DFT results

With r2SCAN+U shifted to the HSE06 gap, we obtain for CuMn2(PO4)3 (space group #2) a long-wavelength limit of the optical refractive index n_∞ of 1.94, a high-frequency relative permittivity of 3.76, a n(589 nm) of 2.04, a long-wavelength Δn of 0.104, a birefringence at 589 nm of 0.132 and a lowest photon energy with direct absorption coefficient α_dir ≥ 1 μm⁻¹ of 2.41 eV.
Calculations on Fr3K2H5 (space group #12) with r2SCAN+rVV10 shifted to the HSE06 gap yield a long-wavelength limit of the optical refractive index n_∞ of 1.75, a high-frequency relative permittivity of 3.08, a n(589 nm) of 1.83, a long-wavelength Δn of 0.010, a birefringence at 589 nm of 0.015 and an Abbe value of 12.
With r2SCAN+rVV10 shifted to the HSE06 gap, we obtain for K4AuBrCl2 (space group #10) a long-wavelength limit of the optical refractive index n_∞ of 1.75, a high-frequency relative permittivity of 3.07, a n(589 nm) of 1.81, a long-wavelength Δn of 0.025, a birefringence at 589 nm of 0.045 and an Abbe value of 16.
Calculations on BaZnOTe (space group #63) with r2SCAN+rVV10 shifted to the HSE06 gap yield a long-wavelength limit of the optical refractive index n_∞ of 2.42, a high-frequency relative permittivity of 5.84, a n(589 nm) of 2.57, a long-wavelength Δn of 0.207, a birefringence at 589 nm of 0.288 and a lowest photon energy with direct absorption coefficient α_dir ≥ 1 μm⁻¹ of 2.81 eV.
Calculations on CsKZnH4 (space group #63) with r2SCAN shifted to the HSE06 gap yield a long-wavelength limit of the optical refractive index n_∞ of 1.68, a high-frequency relative permittivity of 2.82, a n(589 nm) of 1.72, a long-wavelength Δn of 0.024, a birefringence at 589 nm of 0.031 and an Abbe value of 22.
With r2SCAN shifted to the HSE06 gap + spin-orbit coupling, we obtain for Ba5Bi2OSe (space group #123) a long-wavelength limit of the optical refractive index n_∞ of 2.96, a high-frequency relative permittivity of 8.74, a n(589 nm) of 3.00, a long-wavelength Δn of 0.120, a birefringence at 589 nm of 0.144 and a lowest photon energy with direct absorption coefficient α_dir ≥ 1 μm⁻¹ of 0.61 eV.
Calculations on Ga3O3(AsO4) (space group #160) with r2SCAN shifted to the HSE06 gap yield a long-wavelength limit of the optical refractive index n_∞ of 1.80, a high-frequency relative permittivity of 3.23, a n(589 nm) of 1.82, a long-wavelength Δn of 0.019, a birefringence at 589 nm of 0.021 and an Abbe value of 46.
With r2SCAN shifted to the HSE06 gap, we obtain for AgGaSiO4 (space group #82) a long-wavelength limit of the optical refractive index n_∞ of 1.69, a high-frequency relative permittivity of 2.86, a n(589 nm) of 1.71, a long-wavelength Δn of 0.013, a birefringence at 589 nm of 0.014 and an Abbe value of 47.
Calculations on KAuZrS3 (space group P21/m) with r2SCAN shifted to the HSE06 gap yield a long-wavelength limit of the optical refractive index n_∞ of 3.57, a high-frequency relative permittivity of 12.8, a n(589 nm) of 2.77, a long-wavelength Δn of 2.184, a birefringence at 589 nm of 0.240 and a lowest photon energy with direct absorption coefficient α_dir ≥ 1 μm⁻¹ of 0.54 eV.
Calculations on silver(I) dicyanamide (space group #62) with r2SCAN+rVV10 shifted to the HSE06 gap yield a long-wavelength limit of the optical refractive index n_∞ of 1.95, a high-frequency relative permittivity of 3.79, a n(589 nm) of 2.00, a long-wavelength Δn of 0.637, a birefringence at 589 nm of 0.688 and an Abbe value of 27.
With r2SCAN+rVV10 shifted to the HSE06 gap, we obtain for BiCdInCl6 (space group P-31c) a long-wavelength limit of the optical refractive index n_∞ of 2.00, a high-frequency relative permittivity of 4.01, a n(589 nm) of 2.09, a long-wavelength Δn of 0.010, a birefringence at 589 nm of 0.006 and an Abbe value of 15.
With r2SCAN+rVV10 shifted to the HSE06 gap, we obtain for ErTmH2I4 (space group #187) a long-wavelength limit of the optical refractive index n_∞ of 2.32, a high-frequency relative permittivity of 5.37, a n(589 nm) of 2.42, a long-wavelength Δn of 0.025, a birefringence at 589 nm of 0.039 and an Abbe value of 18.
Calculations on CoTiWO6 (space group #163) with r2SCAN+U shifted to the HSE06 gap yield a long-wavelength limit of the optical refractive index n_∞ of 2.35, a high-frequency relative permittivity of 5.53, a n(589 nm) of 2.46, a long-wavelength Δn of 0.193, a birefringence at 589 nm of 0.218 and an Abbe value of 16.
Calculations on C12H13N3O5 (space group #2) with r2SCAN+rVV10 shifted to the HSE06 gap yield a long-wavelength limit of the optical refractive index n_∞ of 1.79, a high-frequency relative permittivity of 3.22, a n(589 nm) of 1.85, a long-wavelength Δn of 0.488, a birefringence at 589 nm of 0.572 and an Abbe value of 18.
Calculations on SrHgPaBr6 (space group #163) with r2SCAN+rVV10 shifted to the HSE06 gap yield a long-wavelength limit of the optical refractive index n_∞ of 1.79, a high-frequency relative permittivity of 3.22, a n(589 nm) of 1.84, a long-wavelength Δn of 0.007, a birefringence at 589 nm of 0.007 and a lowest photon energy with direct absorption coefficient α_dir ≥ 1 μm⁻¹ of 3.38 eV.
With r2SCAN+U shifted to the HSE06 gap, we obtain for TlCo2PaO6 (space group Cmcm) a long-wavelength limit of the optical refractive index n_∞ of 2.07, a high-frequency relative permittivity of 4.29, a n(589 nm) of 2.17, a long-wavelength Δn of 0.313, a birefringence at 589 nm of 0.385 and an Abbe value of 13.
Calculations on K3Pr2AcS6 (space group #12) with r2SCAN+rVV10 shifted to the HSE06 gap yield a long-wavelength limit of the optical refractive index n_∞ of 2.14, a high-frequency relative permittivity of 4.57, a n(589 nm) of 2.24, a long-wavelength Δn of 0.109, a birefringence at 589 nm of 0.135 and an Abbe value of 15.
Calculations on C4H12N2O8SeU (space group #12) with r2SCAN shifted to the HSE06 gap + spin-orbit coupling yield a long-wavelength limit of the optical refractive index n_∞ of 1.65, a high-frequency relative permittivity of 2.74, a n(589 nm) of 1.68, a long-wavelength Δn of 0.057, a birefringence at 589 nm of 0.069 and an Abbe value of 37.
With r2SCAN+U+rVV10 shifted to the HSE06 gap, we obtain for Cs2SrMnCl6 (space group #225) a long-wavelength limit of the optical refractive index n_∞ of 1.69, a high-frequency relative permittivity of 2.84, a n(589 nm) of 1.71, an Abbe value of 47, a lowest photon energy with direct absorption coefficient α_dir ≥ 1 μm⁻¹ of 6.44 eV and a computed absorption onset relative to the band gap of 0.69 eV.
Calculations on CaAgRhF6 (space group #102) with r2SCAN shifted to the HSE06 gap yield a long-wavelength limit of the optical refractive index n_∞ of 1.65, a high-frequency relative permittivity of 2.71, a n(589 nm) of 1.68, a long-wavelength Δn of 0.010, a birefringence at 589 nm of 0.005 and an Abbe value of 23.
Calculations on Ba3CoSb2O9 (space group #164) with r2SCAN+U shifted to the HSE06 gap yield a long-wavelength limit of the optical refractive index n_∞ of 2.06, a high-frequency relative permittivity of 4.25, a n(589 nm) of 2.15, a long-wavelength Δn of 0.023, a birefringence at 589 nm of 0.027 and a lowest photon energy with direct absorption coefficient α_dir ≥ 1 μm⁻¹ of 2.55 eV.
With r2SCAN+U shifted to the HSE06 gap, we obtain for WSb3(PO4)6 (space group #146) a long-wavelength limit of the optical refractive index n_∞ of 1.88, a high-frequency relative permittivity of 3.54, a n(589 nm) of 1.72, a long-wavelength Δn of 0.018, a birefringence at 589 nm of 0.044 and a lowest photon energy with direct absorption coefficient α_dir ≥ 1 μm⁻¹ of 1.63 eV.
With r2SCAN shifted to the HSE06 gap + spin-orbit coupling, we obtain for barium diiodide (space group #189) a long-wavelength limit of the optical refractive index n_∞ of 2.06, a high-frequency relative permittivity of 4.23, a n(589 nm) of 2.13, a long-wavelength Δn of 0.027, a birefringence at 589 nm of 0.031 and an Abbe value of 21.
With r2SCAN shifted to the HSE06 gap, we obtain for CuMgO2 (space group #141) a long-wavelength limit of the optical refractive index n_∞ of 2.31, a high-frequency relative permittivity of 5.31, a n(589 nm) of 2.49, a long-wavelength Δn of 0.677, a birefringence at 589 nm of 0.882 and an Abbe value of 8.0.
Calculations on FrNa2Bi (space group #59) with r2SCAN+rVV10 shifted to the HSE06 gap yield a long-wavelength limit of the optical refractive index n_∞ of 3.09, a high-frequency relative permittivity of 9.54, a n(589 nm) of 3.69, a long-wavelength Δn of 0.281, a birefringence at 589 nm of 0.591 and a lowest photon energy with direct absorption coefficient α_dir ≥ 1 μm⁻¹ of 0.51 eV.
With r2SCAN+rVV10 shifted to the HSE06 gap, we obtain for SrInP (space group #156) a long-wavelength limit of the optical refractive index n_∞ of 3.30, a high-frequency relative permittivity of 10.9, a n(589 nm) of 4.24, a long-wavelength Δn of 0.012, a birefringence at 589 nm of 0.057 and a lowest photon energy with direct absorption coefficient α_dir ≥ 1 μm⁻¹ of 1.20 eV.
In the lab, HgTe (F-43m) shows a refractive index of 3.7. In the lab, HgTe (phase not stated) shows an electronic permittivity of 14 (1.4e+18 carriers per cm³, 296 K, n-type, background value at plasma edge, in 22.4 kG field, infrared magnetoplasma reflection). With r2SCAN+rVV10 shifted to the HSE06 gap, we obtain for mercuric telluride (space group #154) a long-wavelength limit of the optical refractive index n_∞ of 3.73, a high-frequency relative permittivity of 13.9, a n(589 nm) of 5.81, a long-wavelength Δn of 0.406, a birefringence at 589 nm of 1.577 and a lowest photon energy with direct absorption coefficient α_dir ≥ 1 μm⁻¹ of 1.20 eV.
With r2SCAN shifted to the HSE06 gap, we obtain for BaCrTeO6 (space group #5) a long-wavelength limit of the optical refractive index n_∞ of 1.92, a high-frequency relative permittivity of 3.68, a n(589 nm) of 1.97, a long-wavelength Δn of 0.133, a birefringence at 589 nm of 0.160 and an Abbe value of 20.
Calculations on MnBr2·4H2O (space group #14) with r2SCAN+U+rVV10 shifted to the HSE06 gap yield a long-wavelength limit of the optical refractive index n_∞ of 1.68, a high-frequency relative permittivity of 2.81, a n(589 nm) of 1.70, a long-wavelength Δn of 0.061, a birefringence at 589 nm of 0.066 and an Abbe value of 42.
With r2SCAN shifted to the HSE06 gap, we obtain for KSrNb2O6F (space group Immm) a long-wavelength limit of the optical refractive index n_∞ of 1.90, a high-frequency relative permittivity of 3.62, a n(589 nm) of 1.95, a long-wavelength Δn of 0.020, a birefringence at 589 nm of 0.037 and an Abbe value of 28.
Calculations on AuF4 (space group #43) with r2SCAN shifted to the HSE06 gap yield a long-wavelength limit of the optical refractive index n_∞ of 2.16, a high-frequency relative permittivity of 4.67, a n(589 nm) of 3.19, a long-wavelength Δn of 0.220, a birefringence at 589 nm of 0.932 and a lowest photon energy with direct absorption coefficient α_dir ≥ 1 μm⁻¹ of 2.09 eV.
With r2SCAN shifted to the HSE06 gap + spin-orbit coupling, we obtain for KBi(SO4)2 (space group #155) a long-wavelength limit of the optical refractive index n_∞ of 1.76, a high-frequency relative permittivity of 3.11, a n(589 nm) of 1.80, a long-wavelength Δn of 0.043, a birefringence at 589 nm of 0.047 and an Abbe value of 29.